DFT results

HSEsol run on Hf6PdIn2 in P-62m, neutral Hf interstitial, 27-atom cell finished: near-Fermi-level density of states (DOS, window half-width ≈ 0.4 eV) = 0.635 states/eV per atom
hybrid DFT (HSE06) run on cubic Co7Ti4Ge6 in Im-3m finished: near-Fermi-level density of states (DOS, window half-width ≈ 0.4 eV) = 0.631 states/eV per atom
r2SCAN+rVV10 run on hexagonal Mo2CrCN2 in P-6m2 finished: near-Fermi-level density of states (DOS, window half-width ≈ 0.4 eV) = 0.582 states/eV per atom
GAM run on tetragonal Zn2Pd5Mg in I4/mmm, neutral point defect V_Pd (13-fold site), cell size N_atoms = 32 finished: near-Fermi-level density of states (DOS, window half-width ≈ 0.4 eV) = 0.255 states/eV per atom
DFT (PBEsol) run on cubic Cu2Ti4O in Fd-3m, point defect H_O, 1 out of 4 finished: near-Fermi-level density of states (DOS, window half-width ≈ 0.4 eV) = 0.967 states/eV per atom, spin polarization P close to the Fermi level = -4.35 %, total spin moment per cell = 4.154 μB, maximum local spin moment = 0.231 μB
DFT (r2SCAN) run on rhombohedral Co3Nb in R-3m finished: near-Fermi-level density of states (DOS, window half-width ≈ 0.4 eV) = 0.878 states/eV per atom, Voigt–Reuss–Hill shear modulus = 136.1 GPa, Hill-averaged Young's modulus = 347.5 GPa, elastic modulus C11 = 450.0 GPa, elastic modulus C12 = 173.2 GPa, elastic modulus C13 = 151.2 GPa
DFT (r2SCAN) run on trigonal Nb3Ti3Ge2Si in P31m, neutral point defect Nb_Ti, cell size N_atoms = 27 finished: near-Fermi-level density of states (DOS, window half-width ≈ 0.4 eV) = 0.783 states/eV per atom
DFT (PBEsol) run on tetragonal LaBaTe2 in P4/mmm, point defect S_Te (next to 4 Ba and 2 La), 1 out of 16 finished: near-Fermi-level density of states (DOS, window half-width ≈ 0.4 eV) = 0.534 states/eV per atom
hybrid DFT (HSE06) run on MgSc2In in Cmcm finished: near-Fermi-level density of states (DOS, window half-width ≈ 0.4 eV) = 0.538 states/eV per atom
DFT (PBEsol) run on Hf2Zr4Nb2CN7 in Cm, far pair finished: near-Fermi-level density of states (DOS, window half-width ≈ 0.4 eV) = 0.357 states/eV per atom, defect pairing energy (negative when pairing is favourable) = -0.033 eV
DFT (r2SCAN) run on monoclinic W2Nb2S3Se5 in Pm finished: near-Fermi-level density of states (DOS, window half-width ≈ 0.4 eV) = 0.384 states/eV per atom
HSEsol run on hexagonal Mo4WN5 in P-6m2, neutral point defect V_Mo (site 1 of 2), cell size N_atoms = 40 (remark: doubtful: the cells may differ in a second way, such as a distortion that only some of them made, so their differences needn't come from the stated change) finished: near-Fermi-level density of states (DOS, window half-width ≈ 0.4 eV) = 0.331 states/eV per atom
DFT (r2SCAN) run on tetragonal Cr2LaP2 in I4/mmm, vanadium substituting for chromium, 1 out of 10 (remark: doubtful) finished: near-Fermi-level density of states (DOS, window half-width ≈ 0.4 eV) = 0.747 states/eV per atom, spin polarization P close to the Fermi level = 16.10 %, total spin moment per cell = 14.25 μB, maximum local spin moment = 2.001 μB
DFT (r2SCAN) run on cubic SnYBa2O6 in Fm-3m, point defect F_O, 1 out of 18 finished: near-Fermi-level density of states (DOS, window half-width ≈ 0.4 eV) = 0.674 states/eV per atom
HSE06+D3(BJ) run on HfZr2S3Te3 in P1 finished: near-Fermi-level density of states (DOS, window half-width ≈ 0.4 eV) = 0.125 states/eV per atom
DFT (r2SCAN) run on tetragonal Pd5Ti3 in P4/mmm, point defect Ir_Ti (next to 9 Pd and 5 Ti), 1 out of 12 finished: near-Fermi-level density of states (DOS, window half-width ≈ 0.4 eV) = 0.628 states/eV per atom